Computed values

r²SCAN run on Ba2Sr2O3 (space group Cmm2) finished: harmonic average of the effective mass of holes over crystal directions = 0.935 mₑ, isotropic shear modulus μ (Hill approximation) = 11.78 GPa, E_VRH = 32.10 GPa, energy relative to the composition-weighted average of Ba4O3 and Sr4O3 in their P-43m forms = 9.776 meV/atom, Voigt-Reuss-Hill Poisson ratio ν_VRH = 0.362, polycrystalline longitudinal elastic wave velocity v_l = 3.668 km s⁻¹
r²SCAN run on LaYBiSc3O9 (space group Cm) (remark: doubtful) finished: harmonic average of the effective mass of holes over crystal directions = 2.696 mₑ